DFT results

Y-doped t-HfO₂ (P42/nmc, 6.25% cation substitution, 1.56% of O sites vacant for charge compensation, dopants filling successive cation planes normal to the polar-phase c axis), unstrained Hf₃₀Y₂O₆₃ supercell by HSE06 on r2SCAN+rVV10 geometries (remark: not checked against measurements) → top of the occupied states relative to that of the polar Pca2_1 phase, anion-aligned -0.11 eV, CBM relative to the polar Pca21 phase's CBM, anion-aligned 1.16 eV